DFT results

Q: What does LAK on r2SCAN geometries give for a Ga atom (bonded to 5 O at 1.91 to 1.98 Å) in a-InGaZnO4 (cooling rate 270 K/ps) (defect-free, quenched sample 5) (remark: such values missed their lab check; a learned potential made the glass)?
A: The quadrupole coupling C_Q of ⁷¹Ga is 20.3 MHz.